Compound & Space group & Functional & Calculated energy band gap [eV] \\
\hline
Rb6AtCl5 & C2/m & HSE06 hybrid DFT & 4.97 \\
C$_{30}$H$_{24}$O$_{4}$P$_{2}$ & P$\bar{1}$ & HSE06 hybrid DFT & 4.80 \\
C$_{14}$H$_{15}$NO$_{4}$ & C2/c & r2SCAN+rVV10 & 3.61 \\
Rb$_{3}$CuMn$_{2}$Cl$_{9}$ & C2/m & r2SCAN+U & 0.46 \\